DFT results

With PBEsol, we obtain for manganese diffusion along the Σ5 (210)[001] symmetric tilt grain boundary in fcc copper (remark: the same calculation in r2SCAN missed its lab check) a segregation energy from its most stable site in bulk Cu (negative if bound) of -0.17 eV.